Simulation summary

Pt3VSe6Te2 (P3m1, No. 156), -2% strain applied along the [11-20] axis by r2SCAN+D3(BJ) -> a-axis lattice constant 3.788 Å, c lattice constant 21.31 Å, D_calc 8.692 g/cm³, average nearest-neighbor distance 2.556 Å, min. Te–1NN distance 2.645 Å, maximum first-shell bond length around tellurium 2.648 Å
Y3O2 (R-3m) by r2SCAN meta-GGA -> a-axis lattice constant 3.496 Å, c lattice constant 25.48 Å, D_calc 5.518 g/cm³, average nearest-neighbor distance 2.441 Å